Computed values

With PET-MAD-S 1.6+D3(BJ) (machine-learned potential), we obtain for trigonal ordered GaTe₀.₁₂₅Se₀.₈₇₅ (#156) (uniaxially strained by -1.5% along [112̄0]) (remark: without LO-TO splitting) a highest zone-center phonon of 310 cm⁻¹.
Calculations on Li3TaSSe3 (R3m) with LDA (remark: doubtful: it includes the strain energy of another functional's geometry) yield a formation energy of -1.01 eV per atom.
Calculations on Hg3ZnSe2Te2 (Pmm2) with PBEsol yield a formation energy of -0.24 eV per atom.
With MACE-MPA-0 (machine-learned potential), we obtain for monoclinic Na₂ScAsS₄ (#10) a shear modulus (Hill average) of 30.01 GPa, a Young's modulus (Hill average) of 74.26 GPa, a Poisson's ratio (Hill average) of 0.237, a longitudinal speed of sound in a polycrystal of 5.420 km/s, a transverse speed of sound in a polycrystal of 3.181 km/s and an elastic Debye temperature of 383.1 K.